Simulation summary

At the r2SCAN with HSE06 band edges level, a Pt3Tc gate electrode on a-ZrO2 (remark: a learned potential made the glass; doubtful) shows a p-SBH of 3.10 eV.
At the r2SCAN+rVV10 level, SrMoO4(001) covered by WO3(001) shows a work of separation (WoS) of 0.770 J m⁻², a shortest interatomic distance across the interface of 2.13 angstrom and an interface dipole potential step ΔV of 0.881 eV.
According to r2SCAN+rVV10, Fm-3m Ag(111) on Cmcm Ca3VN3(010) (remark: this method failed a lab check: work of separation) has a work of separation (WoS) of 1.05 J m⁻².
At the r2SCAN+rVV10 level, Pnma LaInO3(001) on Pbam PbZrO3(100) shows a work of separation (WoS) of 1.00 J m⁻², a shortest interatomic distance across the interface of 2.12 angstrom and an interface dipole potential step ΔV of -0.529 eV.